Crystal; Symmetry; System; Functional; Remark; Result; experiment
TiTaNbAl; F-43m, cubic; -; SOGGA; without LO-TO splitting; maximum zone-center phonon frequency (no LO-TO splitting) 315 cm^-1; -
stannite copper zinc germanium selenide; I-42m, tetragonal; [001]–[100] shear strain: +5.4%; CAM-B3LYP; -; calculated VBM–CBM gap 3.3 eV; unstrained Cu2ZnGeSe4 (phase not stated): band gap 1.6 eV (direct)
ZrNi4Sn; F-43m, cubic; -; HSE06 hybrid DFT; -; N(E) within ~0.2 eV of EF 0.746 states/eV per atom; -
YHfCu2; P4/mmm, tetragonal; -; GGA-PBEsol; -; Debye characteristic temperature from elastic data 263.6 K; -